First-principles data

GaAs(110), with one OH on each top Ga and one H on each top As, etch step *Ga + *AsH2 + HF(g) → *Ga-F + AsH3(g) (HF turning AsH2 into AsH3; once the site has reacted with 1 HF), 1.35 nm² cell by r²SCAN+rVV10 (remark: the saddle covers only a later part of the step; the surface is metastable, as it has a lower form) -> Bader charge of the reacting As atom at the transition state 0.41 e, Bader charge of the reacting F atom at the transition state -0.74 e, Bader charge of the reacting H atom at the transition state 0.39 e